First-principles data

DFT-PBEsol gives Co2FeNiS6 [No. 146] (+1.5% axial strain in the [0001] direction) an average transverse strain of -0.467 %.
revPBE0 gives GeI3 [No. 148] a theoretical minimum direct energy gap of 3.717 eV.
evGW0@r2SCAN gives HgAlInSe2Te2 [C2] a theoretical bandgap of 1.92 eV.
SevenNet-l3i5 (machine-learned potential) gives niobium metal [No. 223] a bulk modulus of 158 GPa. In the lab, Nb (Im-3m) shows a bulk modulus of 170.2 GPa (300 K).
SCAN+rVV10 predicts that Sr2HfSe4 [No. 139] (remark: doubtful: it includes the strain energy of another functional's geometry) has an E_form of -1.82 eV atom⁻¹.
DFT-r2SCAN gives SrCaIrRh3 [No. 160] ((11-20) plane strained biaxially by +3%, remaining dimensions unchanged) an electronic density of states near the Fermi level (within about 0.2 eV) of 1.042 states/eV per atom, an E(ε) − E(0) of 29.36 meV atom⁻¹ and an average of the two in-plane principal stresses (tension taken as positive) of 7.964 GPa.
WC predicts that SnGePb4 [No. 8] has an electronic density of states near the Fermi level (within about 0.2 eV) of 0.227 states/eV per atom.
DFT-PBEsol gives Ba2CdAs2 [No. 72] (+4.5% shear, axes [001] and [010]) an E(ε) − E(0) of 2.777 meV atom⁻¹ and a τ_shear of 0.623 GPa.
non-SCC DFTB (tight binding) predicts that silicon dioxide [No. 141] has a ΔE relative to Pa-3 of -219.4 meV atom⁻¹.
r2SCAN+D3(BJ) gives Nb2Zr2Se7Te [No. 6] a mean distance between the niobium site and the 6 closest atoms of 2.650 angstrom.
DFT-PBEsol gives La5As4Bi [I4/mmm] a minimum optical phonon frequency ω_min at the Γ point (imaginary modes negative) of 35.73 cm^-1, a reflectance at 589 nm of 34.98 %, an index of refraction at 589 nm of 3.134, an optical extinction coefficient at a wavelength of 589 nm of 1.481, an index of refraction at 193 nm of 1.319 and an optical extinction coefficient at a wavelength of 193 nm of 2.272.
DFT-r2SCAN gives Ag2ZnAsSeS3 [No. 8] (Cm configuration, 50% heteroatomic pairs) an E_form of -0.27 eV atom⁻¹.